4H-carborundum, Mg at the Si position neighboring B at the Si position, on the quasi-cubic site of Si and the quasi-cubic site of Si, net spin 3 μB at charge 0 and 2 μB at charge -1, in a metastable form at charge -1 | DD-r2SCAN (remark: the spin is unsure; such values missed their lab check) | photoluminescence linewidth at 0 K for recombination of a valence-band hole with the defect in charge state -1 0.34 eV